Computed values

Cd3ZnTe4 (C2) by r²SCAN+rVV10 → V/N 32.8 Å³/atom